formula, space group, case, method, remark, result
WMoS3Te, P3m1, "Ga on the W site (Ga(W)) (next to 3 S and 3 Te), sublattice concentration 1/6", vdW-DF-cx, -, calculated ε(lowest unoccupied) − ε(highest occupied) 0.000 eV
In2SeS, -, atomically thin sheet, LDA, doubtful, valence band maximum below the vacuum level 6.46 eV
CaIn2As2, P63/mmc, "neutral Li interstitial, 30-atom cell, from the pure elements", RPBE, doubtful: it includes the strain energy of another functional's geometry, E_form 0.21 eV
orthorhombic FeB4 (010), -, 13.2 Å thick film, PBEsol, -, total magnetic moment per atom 0.03 μ_B/atom